First-principles data

crystal & space group & case & functional & remark & result & experiment \\
\hline
TiAsCl & P3m1 & -0.5% biaxial strain in the (0001) plane & PBE+D3(BJ) & - & V/N 20.2 Å³/atom & - \\
TiZrHf$_2$O$_8$ & P-4m2 & +2.4% biaxial strain in the (001) plane & GW (G0W0 from PBE) & - & calculated bandgap 3.84 eV & - \\
C15 Mn$_2$Zr & - & spins alternating (001) planes & DFT (PBE) & - & net magnetization 0.00 Bohr magnetons per atom & - \\
Pd4Ni4Ge3Si5 & Pm & - & DFT (PBEsol) & - & electronic DOS in a window of about ±0.4 eV centered on the Fermi energy 0.284 states/eV per atom & - \\
NiPdCs$_4$Sb$_4$ & C2/m & on the lattice of Cs4PdNiAs4 & LAK & - & calculated lowest direct band-gap energy E$_{dir}$ 0.380 eV & - \\
InGaTeSe & P2/m & - & DFT (r2SCAN) & - & min. Se–1NN distance 2.844 Å; maximum first-shell bond length around selenium 3.179 Å & - \\
Al$_2$GaAs$_3$ & P3m1 & -0.8% uniaxial strain along [1-100] & DFT (LDA) & - & calculated bandgap 1.11 eV & - \\
manganese diboride & P6/mmm & - & PW91 & not the ground state & electronic DOS in a window of about ±0.2 eV centered on the Fermi energy 0.320 states/eV per atom; average Fermi velocity 4.812 10⁵ m/s; spin polarisation near the Fermi level 0.57 %; largest local spin magnetic moment μ$_{spin}$ 1.798 μB & ordered moment = 2.6 μB (for Mn, 77 K) \\
VMnBa$_2$O$_6$ & Pmm2 & - & DFT (PBEsol) & - & V/N 12.1 Å³/atom & - \\
cuprite (dicopper oxide) & - & - & DFT (PBE) & - & lowest zone-center optical phonon frequency (negative if imaginary) 68.89 cm^-1 & - \\
Sn4S3Se5 & Cm & -3% biaxial strain in the (010) plane & PET-OMAD-S+D3(BJ) (machine-learned potential) & - & elastic strain energy 11.06 meV atom⁻¹; average in-plane stress (tensile positive) -2.724 GPa & - \\
SnPbAs$_2$ & R3m & on the lattice of PbSnP2 & PBE+D3(BJ) & - & average nearest-neighbor distance ⟨d$_{NN}$⟩ 2.631 Å; average first-shell bond length around the As site 2.673 Å & - \\
zinc-blende cadmium(II) telluride & - & +2% biaxial strain in the (111) plane, other dimensions held & DFT (PBE) & - & lowest zone-center optical phonon frequency (negative if imaginary) 120.3 cm^-1 & - \\
HgCd$_2$Te$_3$ & I-4m2 & - & vdW-DF-cx & - & V/N 35.5 Å³/atom & - \\
NbTaCs$_2$O$_6$ & Fm-3m & - & DFT (PBEsol) & doubtful & hole effective mass m$_h$* harmonically averaged over directions 0.570 m_e & - \\
FeNi3B4 & Cm & +0.75% shear strain between [010] and [001] & DFT (PBEsol) & - & average nearest-neighbor distance ⟨d$_{NN}$⟩ 1.931 Å; min. Fe–1NN distance 2.048 Å; maximum first-shell bond length around iron 2.146 Å & - \\